We ran LDA + Kubo-Greenwood on PBEsol geometries on Zr randomly substituted for Al in copper dialuminide (CuAl2) (space group I4/mcm) (2.9 defects per 100 lattice sites, i.e. 4% of the Al sublattice, static lattice, directionally averaged) (remark: many defects may have changed form on relaxing) and found that its ρ_res is 30.2 μΩ cm and its concentration-normalised residual resistivity of the defects is 11 μΩ cm per % of sites.
When Ni randomly substituted for W in wolfram (W) (space group Im-3m) (12.0 defects per 100 lattice sites, static lattice, directionally averaged) is calculated with LDA + Kubo-Greenwood on PBEsol geometries, the ρ_res is 61.3 μΩ cm and the concentration-normalised residual resistivity of the defects is 5.1 μΩ cm per % of sites.